Calculated properties

1. Au2Al, (110) film, about 9 Å thick, with Hf for the outermost Al: SCAN workfunction 4.80 eV
2. MoPt, (100) film, about 11 Å thick ({0001} on the underlying hexagonal axes), with Re for the outermost Mo: BLYP workfunction 4.73 eV
3. HfTiSi4 (space group Amm2), (010) surface, 7.2 Å film: DFT-r2SCAN workfunction 4.57 eV
4. Sn2CuCo(10-10) surface (space group P-3m1), film 10.3 angstroms in thickness: RPBE workfunction 3.94 eV
5. GaCaN(100) surface (space group P4/nmm), film 8.8 angstroms in thickness: DFT-PBEsol workfunction 3.20 eV
6. HfS3, As substituting for S (4-fold site) in a sheet, 16.7% As: DFT-PBEsol (remark: doubtful) workfunction 5.47 eV
7. Sn3TaSe8, In incorporated on the Sn sublattice (site 1 of 2) in a sheet, site fraction 1/6: DFT-r2SCAN workfunction 5.66 eV
8. bcc Mo(111) surface, film 9.9 angstroms in thickness: DFT-PBEsol workfunction 4.10 eV; vs experiment: work function 4.37 eV (single crystal, (111) face, recommended from several methods)
9. MoN (space group P63/mmc), (10-10) surface, 7.4 Å film: DFT-PBE workfunction 4.71 eV; vs experiment: MoN (phase not stated): work function 5.33 eV (capacitor top electrode material)
10. MnP-type PdGe(010) surface, film 3.6 angstroms in thickness: DFT-PBE workfunction 4.76 eV
11. MnP-type WP(100) surface (space group Pnma), film 8.5 angstroms in thickness: DFT (LDA) workfunction 5.16 eV
12. ZrTiS2Se2 (space group Pm), sheet, 2 layers: PBE+D3(BJ) workfunction 5.43 eV
13. HfTeSe, ultrathin sheet: DFT (LDA) workfunction 5.19 eV
14. Ta3Hf2(110) surface (space group C2/m), film 8.8 angstroms in thickness: DFT-PBE workfunction 4.02 eV
15. 3R-CaSi2(10-11) surface, film 6.5 angstroms in thickness: DFT-r2SCAN workfunction 4.02 eV
16. PtSeTe (space group P3m1), sheet, 5 layers: DFT-PBEsol (remark: doubtful) workfunction 5.23 eV
17. B2NP(11-20) surface (space group R3m), film 4.3 angstroms in thickness: DFT-PBEsol workfunction 5.50 eV
18. Fe, (0001) film, about 10 Å thick, with Co for the outermost Fe: optB88-vdW (remark: doubtful) workfunction 5.37 eV
19. WGeSi(110) surface (space group I4mm), film 6.9 angstroms in thickness: DFT-PBE workfunction 4.30 eV
20. AlB2-type YB2 (space group P6/mmm), (11-20) surface, 11.5 Å film: optB88-vdW workfunction 3.17 eV
21. TiSi2(010) surface (space group Immm), film 15.4 angstroms in thickness: DFT-PBE workfunction 4.31 eV; vs experiment: TiSi2 (Fddd): work function 3.95 eV
22. WC-type NbN (space group P-6m2), (11-20) surface, 7.3 Å film: DFT-r2SCAN workfunction 4.14 eV; vs experiment: NbN (phase not stated): work function 3.92 eV
23. MoTiN(100) surface (space group Imma), film 8.3 angstroms in thickness: DFT-r2SCAN workfunction 3.45 eV
24. RhGe, (100) film, about 9 Å thick, with Sb for the outermost Ge: DFT-r2SCAN workfunction 4.52 eV
25. AlCuNi(11-20) surface (space group P3m1), film 8.0 angstroms in thickness: DFT-r2SCAN workfunction 4.39 eV
26. BiNb(110) surface (space group I41md), film 6.8 angstroms in thickness: DFT-HSE06 workfunction 3.79 eV
27. MoTiTe4 (space group C2/m), ultrathin sheet, 1L nanosheet: rev-vdW-DF2 workfunction 5.24 eV
28. SrBi3, (111) film, about 12 Å thick, with P for the outermost Bi: PW91 workfunction 3.76 eV
29. GaIn2AsSb2(010) surface (space group Imm2), film 13.5 angstroms in thickness: DFT-PBE workfunction 4.49 eV
30. PdTe, (11-20) film, about 10 Å thick, with Pt for the outermost Pd: DFT (LDA) workfunction 5.10 eV
31. ZrN (space group P63/mmc), (10-10) surface, 8.2 Å film: DFT-PBEsol workfunction 3.97 eV; vs experiment: ZrN (Fm-3m): work function 3.9 eV
32. TeSe(110) surface (space group P4/mmm), film 11.5 angstroms in thickness: optB88-vdW workfunction 5.31 eV